Computed values

Compound; Symmetry; System; Functional; Remark; Result
YAuO2; P63/mmc; -; DFT (LDA); -; "direction-averaged optical dielectric constant 5.698; long-wavelength index of refraction (isotropic average) 2.387; optical birefringence (extraordinary minus ordinary) -0.130"
elpasolite Cs2NaYBr6; Fm-3m; +0.8% biaxial strain in the (001) plane; DFT-PBEsol; -; "direction-averaged optical dielectric constant 3.154; long-wavelength index of refraction (isotropic average) 1.776; optical birefringence (extraordinary minus ordinary) 0.000"
BeCd3SeTe3; Amm2; -; DFT-PBEsol; doubtful; "direction-averaged optical dielectric constant 8.414; long-wavelength index of refraction (isotropic average) 2.901"
Sr4Sb2O; I4mm; -; DFT-PBEsol; doubtful; "direction-averaged optical dielectric constant 9.643; long-wavelength index of refraction (isotropic average) 3.105"
SrPdAs2O6; R3m; -; DFT-PBEsol; doubtful; "direction-averaged optical dielectric constant 5.009; long-wavelength index of refraction (isotropic average) 2.238"
LiBiO2; P21/m; -; EV93; -; "direction-averaged optical dielectric constant 4.662; long-wavelength index of refraction (isotropic average) 2.159"
Sb6TeO12; R-3; -; HLE16; -; "direction-averaged optical dielectric constant 3.783; long-wavelength index of refraction (isotropic average) 1.945; optical birefringence (extraordinary minus ordinary) 0.278"
double perovskite Ba2MgUO6; -; +3% (111) biaxial strain; PBEsol+D4; -; "direction-averaged optical dielectric constant 4.362; long-wavelength index of refraction (isotropic average) 2.088; optical birefringence (extraordinary minus ordinary) -0.011"